DFT results

Compound & Space group & Theory & Remark & Result \\
\hline
beryllium peroxide & #205 & TPSS & doubtful & hole effective mass (harmonic mean over directions) 1.075 m₀ \\
Ba$_3$Al$_2$MoO$_9$ & #164 & DFT-r2SCAN & - & cell volume per atom 12.4 Å3/atom \\
InSeS2 & P1 & r2SCAN+D3(BJ) & - & mass density 4.118 g/cm^3; average distance from each atom to its closest neighbor 2.328 Å; unit-cell edge length a 3.973 Å; b-axis lattice constant 6.691 Å; c 8.529 Å; average distance d$_{avg}$ from Se to the 2 nearest atoms 2.330 Å \\
CaZrSiGeO$_7$ & #1 & DFT (LDA) & - & CBM effective mass 0.55 m₀ \\